Relaxed structures from a DFT study of atomic Al adsorbed on Al/Ni-terminated NiAl(110) precovered with 12.8 Al per nm²

They can include metastable forms and reference structures, such as a clean host or a free molecule. Learned potentials proposed many of the starting structures, and made any amorphous part.

A slab (Al45Ni32), relaxed in rev-vdW-DF2 with the first 32 atoms held:
77
Lattice="9.9787 0 0 -3.3262 9.408 0 0 0 22.5" pbc="T T F"
Ni 0 0 6
Al 2.495 0 6
Ni 4.989 0 6
Al 7.484 0 6
Al -0.832 2.352 6
Ni 1.663 2.352 6
Al 4.158 2.352 6
Ni 6.652 2.352 6
Ni -1.663 4.704 6
Al 0.832 4.704 6
Ni 3.326 4.704 6
Al 5.821 4.704 6
Al -2.495 7.056 6
Ni 0 7.056 6
Al 2.495 7.056 6
Ni 4.989 7.056 6
Al 0.832 1.176 8.037
Ni 3.326 1.176 8.037
Al 5.821 1.176 8.037
Ni 8.316 1.176 8.037
Ni 0 3.528 8.037
Al 2.495 3.528 8.037
Ni 4.989 3.528 8.037
Al 7.484 3.528 8.037
Al -0.832 5.88 8.037
Ni 1.663 5.88 8.037
Al 4.158 5.88 8.037
Ni 6.653 5.88 8.037
Ni -1.663 8.232 8.037
Al 0.832 8.232 8.037
Ni 3.326 8.232 8.037
Al 5.821 8.232 8.037
Ni 0.003 0.001 10.053
Ni 4.991 0.002 10.062
Al 7.499 0.013 10.079
Ni 6.65 2.35 10.071
Al 9.133 2.338 10.084
Ni 1.651 2.356 10.071
Al 4.164 2.369 10.077
Al 0.833 4.71 10.053
Ni 3.328 4.707 10.053
Al 5.814 4.687 10.082
Ni 8.313 4.699 10.065
Al 2.496 7.048 10.05
Ni 4.998 7.047 10.071
Al -2.488 7.059 10.054
Ni 0.003 7.06 10.067
Al -0.839 9.405 10.051
Al 5.793 1.136 12.089
Al 0.782 1.192 12.112
Ni 3.27 1.18 12.055
Al 2.501 3.549 12.089
Al 7.499 3.547 12.094
Ni 0.013 3.56 12.089
Al 4.19 5.84 12.112
Al -0.828 5.884 12.112
Ni 1.656 5.896 12.091
Ni 6.679 5.901 12.09
Ni -1.644 8.229 12.095
Al 0.837 8.239 12.107
Ni 3.349 8.18 12.055
Al 5.839 8.244 12.09
Ni 8.265 1.191 12.25
Ni 5.02 3.488 12.237
Al 2.388 0.107 14.097
Al 3.901 2.317 14.142
Al 2.626 6.99 14.095
Al 4.209 9.144 14.147
Al -0.739 2.537 14.21
Al 0.879 4.628 14.164
Al 5.96 4.845 14.207
Al 7.391 7.072 14.166
Al 6.602 2.272 14.508
Al 0.009 7.074 14.718
Al 1.64 9.376 14.812
Al 9.928 0.117 14.976
Al 3.45 4.695 14.979
